Calculated properties

LC-ωPBE-D3(BJ)/SMD//B3LYP-D4 run on Si(CH3)(OH)2–OSiH3 + HF·H3O⁺ (aqueous Si–O cleavage, low-k OSG cluster model), associative reaction path, 1 M etchant as a preformed complex, 3 added explicit waters (remark: this method missed its lab check; in ωB97M-V/SMD it lies below a neighboring minimum, so is no barrier from that side) finished: ΔG‡ for Si-O cleavage with H transfer via TS3 measured from the separated reactants at 25 °C = 44.7 kJ mol⁻¹